Computed values

* IGZO (InGaZnO4) (space group P2/m, no. 10), vacancy–Hf defect pair (Va_In–Hf_In), Ga and Zn ordered in rows, charge -1, spin 1/2, on the In site with 6 O at a mean 2.19 Å and the In site with 6 O at a mean 2.19 Å, about C1 symmetry, nucleus: In with 6 O at 2.13 to 2.21 Å, 5.06 Å from the atom with the most spin: PBEsol on HSE06 geometries Voronoi atomic spin population ρ 0.000 electrons